Q: What does r2SCAN give for MgCdHg2Se4 [P-1, No. 2]?
A: The longest distance from Hg to its first shell of neighbours is 2.500 Å.

Q: What does r2SCAN give for Zn3CdHgSeTe4 [Pm, No. 6] (uniaxially strained by +3% along [010])?
A: The longest distance from Hg to its first shell of neighbours is 2.816 Å and the mean transverse strain is -0.943 %.

Q: What does HSE06 give for KAgHgS2 [C2/m, No. 12] ((010) in-plane biaxial strain of +1.5%)?
A: The longest distance from Hg to its first shell of neighbours is 2.550 Å and the strain normal to the (010) plane is -0.698 %.

Task: estimate the PBEsol result for Hg2TeS [P1] (+1.2% uniaxial strain along [100]).
Answer: longest distance from Hg to its first shell of neighbours 3.135 Å and mean transverse strain -0.286 %

Q: What does HSE06 give for CdHgS2 [Pna21] (-1.5% biaxial strain in the (001) plane)?
A: The longest distance from Hg to its first shell of neighbours is 2.552 Å and the strain normal to the (001) plane is 1.325 %.

Q: What does r2SCAN give for Cd2HgZnS4 [Pm, No. 6] ((001) in-plane biaxial strain of -3%)?
A: The longest distance from Hg to its first shell of neighbours is 2.539 Å and the strain normal to the (001) plane is 3.317 %.

Q: What does r2SCAN give for Hg3BiI3 [Pm, No. 6] (uniaxially strained by -3% along [010])?
A: The longest distance from Hg to its first shell of neighbours is 3.212 Å and the mean transverse strain is 1.307 %.

Task: estimate the r2SCAN result for CdHgSeTe [Pmm2, No. 25] ((010) in-plane biaxial strain of +1%).
Answer: longest distance from Hg to its first shell of neighbours 2.823 Å and strain normal to the (010) plane -0.924 %

Task: estimate the HSE06 result for AgAu3Hg4S4 [P-1] (+3% biaxial strain in the (100) plane).
Answer: longest distance from Hg to its first shell of neighbours 2.626 Å and strain normal to the (100) plane -2.004 %

Task: estimate the r2SCAN result for Hg4ZnSe4Te [Imm2, No. 44] ((001) in-plane biaxial strain of +2%).
Answer: longest distance from Hg to its first shell of neighbours 2.816 Å and strain normal to the (001) plane -2.897 %

Q: What does r2SCAN give for Cu2HgSiSeTe3 [Cm, No. 8] ((100) in-plane biaxial strain of +1%)?
A: The longest distance from Hg to its first shell of neighbours is 2.856 Å and the strain normal to the (100) plane is -0.645 %.

Task: estimate the r2SCAN result for Ag2HgGeSe4 [Pmn21] (+1% biaxial strain in the (001) plane).
Answer: longest distance from Hg to its first shell of neighbours 2.741 Å and strain normal to the (001) plane -0.842 %